Calculated properties

1. monoclinic HfO2 (P21/c), interstitial As, charge +3: DFT (r2SCAN) distance from As to O (the nearest O) 1.74 Å, stretching force constant between As and O (the nearest O) 22.7 eV/Å², distance from As to O (the 2nd nearest O) 1.78 Å, stretching force constant between As and O (the 2nd nearest O) 18.1 eV/Å², distance from As to O (the 3rd nearest O) 1.78 Å, stretching force constant between As and O (the 3rd nearest O) 16.6 eV/Å²
2. TaN (P-6m2), migration of the Sn interstitial: RPBE on r2SCAN geometries (remark: not checked against measurements) energy of the true interstitial above the lowest form, where it takes a host atom's site 1.84 eV
3. a shorted capacitor of wurtzite Ga0.67Sc0.33N (0001) between Al-ended IrAl(001) electrodes, 8 cation planes thick, ordered alloy with zigzag chains of the rarer cation, CsCl-type IrAl strained to fit the film, abrupt single-domain model, at the interface that the polarization points toward: r2SCAN+rVV10 (remark: not checked against measurements) areal density of contacts from the film's Ga to the electrode's Al 7.0 per nm², shortest length of contacts from the film's Ga to the electrode's Al 2.58 Å, mean length of contacts from the film's Ga to the electrode's Al 2.66 Å, areal density of contacts from the film's Sc to the electrode's Al 4.7 per nm², shortest length of contacts from the film's Sc to the electrode's Al 2.96 Å, mean length of contacts from the film's Sc to the electrode's Al 3.13 Å
4. bare Al(111), ordered monolayer of the phosphonic acid C11H25O4P (R-PO(OH)2 → RPO3H* + ½ H2, R = 11-hydroxyundecyl), 4.15 molecules per nm², 2 per cell: r2SCAN+rVV10 on rev-vdW-DF2 geometries (remark: this kind of calculation missed its lab check; such changes were mostly too negative; a thicker slab binds a little more weakly) change in work function on coating -1.99 eV
5. monoclinic (P21/c) Hf0.5Zr0.5O2 with Be on 3.12% of the cation sites and compensating vacancies on 1.56% of the O sites, clamped to the polar phase's (111) plane at -2% biaxial strain, in its own lowest orientation, one quasi-random Zr16Hf15BeO63 cell: r2SCAN+rVV10 (remark: the monoclinic phase is strongly distorted) mean bond length of O 2.094 Å
6. HfO2/SiO2 on Si(001), O atom (bonded to 3 Hf at 2.00 to 2.12 Å; 2.6 Å from the defect's centre; 4.5 Å into the amorphous HfO2 from the SiO2/HfO2 interface nearest the channel's upper face) at an O vacancy (charge +2; 3.5 Å into the amorphous HfO2 from the SiO2/HfO2 interface nearest the channel's upper face) in a stack: HSE06 ΔSCF (remark: atoms' shifts narrowly missed their lab check; one small model of the interface; atoms move off their sites; the defect has rebonded away from its first site; a final state kept from drawing electrons into an empty level) core-level O 1s binding-energy shift (relative to the same atom without the defect) 0.16 eV
7. an O vacancy near the interface of amorphous La2O3 on amorphous SiO2, 4.1 Å into the amorphous La2O3 from interface 1, at a site bonded to 4 La, Fermi level at the VBM of amorphous La2O3, against O2 molecules: DFT (r2SCAN) (remark: one site in one model; a lower electronic state wasn't relaxed; not converged with the cell's size; not checked against measurements) formation energy (charge 0) 6.19 eV
8. reaction Co(iPr-amd)2* → Co(CH3CH(CH3)NC(CH3)NC(CH3)CH3)(iPr-amd)* + H* on Co/Si-terminated CoSi(100) precovered with 14.1 Si per nm², 1.56 nm² cell, iPr-amd: N,N'-diisopropylacetamidinate: harmonic transition-state theory on rev-vdW-DF2 (remark: this method missed its lab check on clean surfaces' barriers; the surface itself rearranges; DFT didn't follow the whole path; may be too fast, as any rise to the separated fragments isn't counted) log10 of the forward rate constant in s⁻¹ (200 °C) -1.2, log10 of the forward rate constant in s⁻¹ (300 °C) 0.9, log10 of the forward rate constant in s⁻¹ (400 °C) 2.5, log10 of the reaction probability per collision from the gas (300 °C) -0.4